First-principles data

1. In-Ga-O in the amorphous phase (In:Ga at. ratio 1:2), Ga atom (bonded to 5 O; 3.93 Å from the defect) at an O vacancy holding one H (charge -1; as H on metal; the missing O was bonded to 1 In and 2 Ga; nearest metals Ga at 1.6 Å, In at 1.7 Å, Ga at 2.1 Å, Ga at 3.2 Å and Ga at 3.8 Å): LAK on r2SCAN geometries (remark: such values missed their lab check; a learned potential made the glass; metals trap two of the electrons, and in HSE06 such forms are almost never as stable as charge +1) ⁷¹Ga QCC (C_Q) -23.4 MHz
2. amorphous In-Ga-Zn oxide (In:Ga:Zn = 1:4:1), Ga atom (bonded to 5 O; to 4 O without the defect; 3.90 Å from the defect) at an O vacancy holding two H (charge +2; as one H on metal and a hydroxyl; the missing O was bonded to 1 In, 1 Ga and 1 Zn; nearest metals Ga at 2.0 Å, In at 2.2 Å, Zn at 2.2 Å, Ga at 3.2 Å and Ga at 3.8 Å): DFT (r2SCAN) (remark: such values missed their lab check; a learned potential made the glass) ⁷¹Ga QCC (C_Q) -26.1 MHz, electric-field-gradient (EFG) asymmetry η 0.79
3. Ga-Zn-O in the amorphous phase (Ga:Zn at. ratio 5:1), Ga atom (with a share of the trapped electrons; neighbours O at 1.80, 1.90 and 1.96 Å; nearest metal Ga at 2.35 Å; 1.77 Å from the defect) at an O vacancy holding one H (charge -1; as H on metal; the missing O was bonded to 3 Ga; nearest metals Ga at 1.8 Å, Ga at 1.8 Å, Ga at 1.9 Å, Zn at 3.6 Å and Ga at 3.6 Å): LAK on r2SCAN geometries (remark: such values missed their lab check; a learned potential made the glass; metals trap two of the electrons) ⁷¹Ga QCC (C_Q) -28.3 MHz, electric-field-gradient (EFG) asymmetry η 0.59
4. In-Ga-O in the amorphous phase (In:Ga at. ratio 3:1), Ga atom (bonded to 5 O; 3.78 Å from the defect) at interstitial H (charge +1; as a hydroxyl; nearest metals Ga at 2.4 Å, In at 2.6 Å, In at 2.7 Å, In at 3.4 Å and In at 3.6 Å): DFT (r2SCAN) (remark: such values missed their lab check; a learned potential made the glass) ⁷¹Ga QCC (C_Q) -23.0 MHz, electric-field-gradient (EFG) asymmetry η 0.77